{"compound": "HfSe2 on WS2", "method": "HSE06 with r2SCAN's spin-orbit shift", "computed lower sheet's gap [eV]": 2.04, "computed upper sheet's gap [eV]": 1.13}
{"compound": "MoSSe/palladium diselenide van der Waals heterostructure", "method": "HSE06 with r2SCAN's spin-orbit shift", "computed lower sheet's gap [eV]": 2.25, "computed upper sheet's gap [eV]": 1.94}
{"compound": "hafnium trisulfide/hafnium nitride chloride van der Waals heterostructure", "method": "HSE06 with r2SCAN's spin-orbit shift", "computed lower sheet's gap [eV]": 3.37, "computed upper sheet's gap [eV]": 1.94}
{"compound": "phosphorene/zirconium disulfide van der Waals heterostructure", "method": "HSE06 with r2SCAN's spin-orbit shift", "remark": "unreliable, as it has next to no gap", "computed lower sheet's gap [eV]": 1.98, "computed upper sheet's gap [eV]": 1.55}